TiGa₃(101)/Rb₂S(111) interface, fit 2 | r²SCAN+rVV10 (remark: this method failed a lab check: work of separation) | work of separation per unit area: 0.576 J m⁻²
Ba₃In₂O₆(001)/NaI(100) interface | r²SCAN+rVV10 | work of separation per unit area: 0.343 J m⁻² | shortest nearest-neighbour distance across the interface: 2.34 Å | dipole-induced potential shift at the interface: -1.08 eV
Fe₃Si(111)/NaYS₂(0001) interface, fit 2 | r²SCAN+rVV10 (remark: this method failed a lab check: work of separation) | work of separation per unit area: 1.19 J m⁻²
MgCl2 on BiITe | HSE06 with r²SCAN's spin-orbit shift | computed band gap E_g of BiITe: 1.17 eV | computed band gap E_g of MgCl₂: 7.44 eV
ScN(100)/Zr₃GeO₈(001) | r²SCAN+rVV10 with HSE06 band edges | valence band discontinuity ΔE_v (positive if higher in ScN): 2.95 eV | conduction band discontinuity ΔE_c (positive if higher in ScN): -1.84 eV
Al0.5625Ga0.4375Sb/In0.8125Al0.1875As0.6875Sb0.3125 on Al0.5625Ga0.4375Sb(001) | HSE06+SOC | conduction band discontinuity ΔE_c (positive if higher in In₀.₈₁₂₅Al₀.₁₈₇₅As₀.₆₈₇₅Sb₀.₃₁₂₅): -0.977 eV | valence band discontinuity ΔE_v (positive if higher in Al₀.₅₆₂₅Ga₀.₄₃₇₅Sb): 0.157 eV | computed band gap E_g of Al₀.₅₆₂₅Ga₀.₄₃₇₅Sb: 1.24 eV | computed band gap E_g of In₀.₈₁₂₅Al₀.₁₈₇₅As₀.₆₈₇₅Sb₀.₃₁₂₅: 0.419 eV
rhombohedral ordered ZnSe₀.₈S₀.₂ in R3m, no. 160 | r²SCAN | V/N: 22.1 Å³ per atom
In(101)/CuAl₂(110) interface | r²SCAN+rVV10 | work of separation per unit area: 1.40 J m⁻² | shortest nearest-neighbour distance across the interface: 2.69 Å | contact potential difference: -0.500 eV
MnPS₃(001)/4H SiC(0001)A | r²SCAN+rVV10 with HSE06 band edges | valence band discontinuity ΔE_v (positive if higher in MnPS₃): 0.100 eV | conduction band discontinuity ΔE_c (positive if higher in MnPS₃): -0.0541 eV
Ge₂ON₂(110)/MgSiN₂(010) | r²SCAN+rVV10 with HSE06 band edges | valence band discontinuity ΔE_v (positive if higher in Ge₂ON₂): -1.28 eV | conduction band discontinuity ΔE_c (positive if higher in Ge₂ON₂): -2.41 eV
V₂GaC(0001)/InGaZnO₄(112̄0) interface | r²SCAN+rVV10 | shortest nearest-neighbour distance across the interface: 1.92 Å | dipole-induced potential shift at the interface: 0.949 eV
TiO(201̄)/Al(100) interface | r²SCAN+rVV10 | work of separation per unit area: 1.90 J m⁻² | shortest nearest-neighbour distance across the interface: 2.12 Å | contact potential difference: -1.55 eV
Sn(100)/cubic GeTe(110) interface | r²SCAN+rVV10 | shortest nearest-neighbour distance across the interface: 2.88 Å | dipole-induced potential shift at the interface: -0.466 eV
MgS(100)/ZnSe(110) interface, fit 2 | r²SCAN+rVV10 | work of separation per unit area: 0.268 J m⁻² | shortest nearest-neighbour distance across the interface: 2.43 Å | dipole-induced potential shift at the interface: -0.593 eV
Sb₃Mo on an a-SiO₂ substrate | r²SCAN (remark: a learned potential made the glass) | effective work function: 4.49 eV | vacuum work function of the separated metal slab: 4.38 eV | unrelaxed work of separation: 0.062 J m⁻²
R3m GeTe(11-20) on P42/mmc PtS(101) | r²SCAN+rVV10 with HSE06 band edges | valence band discontinuity ΔE_v (positive if higher in GeTe): 0.735 eV | conduction band discontinuity ΔE_c (positive if higher in GeTe): -0.126 eV
Al(111)/KAlF₄(102) interface, fit 3 | r²SCAN+rVV10 | shortest nearest-neighbour distance across the interface: 1.99 Å | dipole-induced potential shift at the interface: 1.45 eV
Fm-3m Pd(111) on P42/mnm MgSb2O6(100), fit 2 | r²SCAN+rVV10 with HSE06 band edges (remark: this method failed a lab check: a barrier's change between two metals on one substrate) | barrier height Φ_Bn: 0.645 eV | barrier height Φ_Bp: 2.63 eV
ZnSe(110)/trigonal Si₃N₄(101̄0) | r²SCAN+rVV10 with HSE06 band edges | valence band discontinuity ΔE_v (positive if higher in ZnSe): 1.77 eV | conduction band discontinuity ΔE_c (positive if higher in ZnSe): -2.03 eV
F-43m TiNiSn(110) on Cmcm MgTi2O5(001) | r²SCAN+rVV10 | work of separation per unit area: 1.80 J m⁻² | shortest nearest-neighbour distance across the interface: 1.89 Å | dipole-induced potential shift at the interface: 0.397 eV
PdS(101)/c-BN(110) | r²SCAN+rVV10 with HSE06 band edges | valence band discontinuity ΔE_v (positive if higher in PdS): 1.08 eV | conduction band discontinuity ΔE_c (positive if higher in PdS): -3.83 eV
W/Ge(111) interface | r²SCAN | interface energy E_int: 1.73 J m⁻²
RuP₂(010)/tetragonal ZrO₂(100) interface, fit 2 | r²SCAN+rVV10 | work of separation per unit area: 1.09 J m⁻² | shortest nearest-neighbour distance across the interface: 1.61 Å | dipole-induced potential shift at the interface: 2.34 eV
Al₀.₄₃₇₅Ga₀.₅₆₂₅As/Si₀.₁₂₅Ge₀.₈₇₅ heterojunction, pseudomorphic on GaAs(110) | HSE06+SOC | valence band discontinuity ΔE_v (positive if higher in Al₀.₄₃₇₅Ga₀.₅₆₂₅As): -0.796 eV | computed band gap E_g of Al₀.₄₃₇₅Ga₀.₅₆₂₅As: 1.92 eV | computed band gap E_g of Si₀.₁₂₅Ge₀.₈₇₅: 0.764 eV